First-principles data

With r2SCAN meta-GGA, we obtain for FeNi₂ [Cmmm] a shear modulus of 89 GPa and a Young's modulus of 232 GPa.
Calculations on PdSb₂O₆ [P3̄1m] with r2SCAN meta-GGA yield a shear modulus of 65 GPa and a Young's modulus of 169 GPa.
Calculations on MgFeCuAs₂ [P3m1] with r2SCAN meta-GGA yield a shear modulus of 26 GPa and a Young's modulus of 69 GPa.
Calculations on LiSr₆Cu₂O₉ [Immm] with r2SCAN+U yield a shear modulus of 56 GPa and a Young's modulus of 143 GPa.
Calculations on P₈Se₃S₁₇ [C2] with r2SCAN meta-GGA yield a shear modulus of 9 GPa and a Young's modulus of 21 GPa.
With r2SCAN meta-GGA, we obtain for Ba₃Fe₂Sc₂GePO₅ [I4mm] a shear modulus of 52 GPa and a Young's modulus of 130 GPa.
Calculations on RbBC₈ [P6̄] with r2SCAN+rVV10 yield a shear modulus of 64 GPa and a Young's modulus of 156 GPa.
With r2SCAN meta-GGA, we obtain for CoMnCr₂Te₆ [P3̄1m] a shear modulus of 21 GPa and a Young's modulus of 53 GPa.
With r2SCAN+D4, we obtain for CsV₃TeSe₂ [P2₁/m] a shear modulus of 14 GPa and a Young's modulus of 34 GPa.
Calculations on InGa3N4 [P63mc] with r2SCAN meta-GGA yield a shear modulus of 93 GPa and a Young's modulus of 239 GPa.
Calculations on SrFeAlGe₂ [P3m1] with r2SCAN meta-GGA yield a shear modulus of 36 GPa and a Young's modulus of 90 GPa.
With r2SCAN+rVV10, we obtain for Ag₂₂Cd₁₇S₈ [P4̄m2] a shear modulus of 23 GPa and a Young's modulus of 64 GPa.
Calculations on Ag₂Sn₂Te₃ [P2₁/c] with r2SCAN+rVV10 yield a shear modulus of 10 GPa and a Young's modulus of 29 GPa.
With r2SCAN+U, we obtain for Fe₁₁O₁₆ [R3̄m] a shear modulus of 65 GPa and a Young's modulus of 174 GPa.
Calculations on beta-MgMoO4 [C2/m] with r2SCAN meta-GGA yield a shear modulus of 34 GPa and a Young's modulus of 92 GPa.
With r2SCAN meta-GGA, we obtain for Sr3Ti4Si16N28 [P-43m] a shear modulus of 121 GPa and a Young's modulus of 305 GPa.
Calculations on Ca₂CrOsO₆ [P2₁/c] with r2SCAN meta-GGA yield a shear modulus of 97 GPa and a Young's modulus of 248 GPa.
With DFT (PBEsol), we obtain for LuFeAl₂ [Cmcm] a shear modulus of 44 GPa and a Young's modulus of 114 GPa.
Calculations on V₈Rh [I4/mmm] with r2SCAN meta-GGA yield a shear modulus of 52 GPa.
Calculations on NiPdCu₂ [P4/mmm] with r2SCAN meta-GGA yield a shear modulus of 58 GPa and a Young's modulus of 157 GPa.
Calculations on BaCN2 [I4/mcm] with r2SCAN meta-GGA yield a shear modulus of 30 GPa and a Young's modulus of 77 GPa.
With r2SCAN+rVV10, we obtain for Sb4S3 [R-3m] a shear modulus of 20 GPa and a Young's modulus of 51 GPa.
With r2SCAN meta-GGA, we obtain for Ga₂IrO₆ [P2₁2₁2] a shear modulus of 88 GPa and a Young's modulus of 231 GPa.
With r2SCAN+rVV10, we obtain for TlSe-type InGaTe₂ a shear modulus of 17 GPa and a Young's modulus of 41 GPa.
With r2SCAN meta-GGA, we obtain for BaAl₂S₄ (barium thioaluminate) [I422] a shear modulus of 21 GPa and a Young's modulus of 54 GPa.
With r2SCAN+rVV10, we obtain for ThGe [Fm3̄m] a shear modulus of 49 GPa and a Young's modulus of 125 GPa.
With r2SCAN meta-GGA, we obtain for Pd7Pt6Cu19 [Fm-3m] a shear modulus of 49 GPa.
Calculations on Mg₁₀MnBi₆Te₂ [Pm] with r2SCAN+rVV10 yield a shear modulus of 15 GPa and a Young's modulus of 38 GPa.
With r2SCAN+rVV10, we obtain for CsKAg₄Te₂Se [C2/m] a shear modulus of 10 GPa and a Young's modulus of 28 GPa.
With r2SCAN meta-GGA, we obtain for ScAl₃N₄ [Cm] a shear modulus of 90 GPa and a Young's modulus of 233 GPa.
Calculations on KTi₂F₇ [I4/mmm] with r2SCAN meta-GGA yield a shear modulus of 34 GPa and a Young's modulus of 84 GPa.
With r2SCAN+U, we obtain for MnFe₆In₃GaTiO₁₈ [P3] a shear modulus of 79 GPa and a Young's modulus of 208 GPa.